Computed values

Compound	Symmetry	Theory	Remark	Result
LuCuS2	Pnma	r2SCAN meta-GGA	-	static k value 14
Sr<sub>2</sub>GaAlSe<sub>5</sub>	Cmc2<sub>1</sub>	r²SCAN+rVV10	without LO-TO splitting	highest optical phonon frequency at Γ 339 cm-1